Computed values

- WMo2Se4Te2 (Cm, #8), two-dimensional crystal, 1 layer: r2SCAN+D3(BJ) hole effective mass mh* harmonically averaged over directions 0.599 m_e
- Ba4Pt8As3P (C222, #21): PBEsol volume per atom 26.8 Å^3/atom